Computed values

- orthorhombic HfO2 (No. 29), substitutional La on the Hf site (LaHf): r2SCAN nearest-neighbour La–O distance, charge state +1 2.21 Å, displacement of La from the lattice site in charge state +1 0.25 Å, nearest-neighbour La–O distance, charge state 0 2.21 Å, displacement of La from the lattice site in charge state 0 0.13 Å, nearest-neighbour La–O distance, charge state -1 2.22 Å, displacement of La from the lattice site in charge state -1 0.14 Å
- Si dangling bond (backed by two Si and one O) with added H near the interface of HfO2/SiO2 on Si(001), 0.5 Å deep in Si, interface 4, bottom Si(001)/SiO2 interface: HSE06 (remark: one site in one model; a lower structure may be missing; this method missed its lab check) E_bind (E_F at Si VBM, relative to interstitial H at 6.5 Å depth in Si, positive = bound) 1.96 eV, E_bind w.r.t. interstitial H lying 6.5 Å into the Si (mid-gap Fermi energy in Si, positive for exothermic binding) 2.77 eV, binding energy E_B in the n-type limit (E_F at the Si CBM, reference: H interstitial 6.5 Å into the Si, positive means bound) 2.62 eV
- Si substituting for Mo at the coincidence interface of tetragonal MoSi2(110) with β-Si3N4(0001), 0.53 nm² per antisite atom, 3:1 surface unit cells, rotation angle 29.9°, misfit strains of 3.1% and 2.8% taken up by Si3N4: r2SCAN (remark: not checked against measurements; an idealized interface, with no sites tried inside the Si3N4; the two sides sheared, so it depends on the coverage; the fracture surfaces are metastable) E_seg^FS, antisite from bulk MoSi2 to the MoSi2 fracture surface (negative = binding) -4.49 eV
- RhCl2* ⟶ RhCl* + Cl* at the Si-terminated (011) facet of RhSi (MnP structure type, lattice constants b < a < c): r²SCAN+rVV10//rev-vdW-DF2 (remark: the same calculation in rev-vdW-DF2 missed its lab check; no saddle was found on the path; the top lies below the separated reactants or products) energy barrier of the proposed pathway from the adsorbed reactant -0.02 eV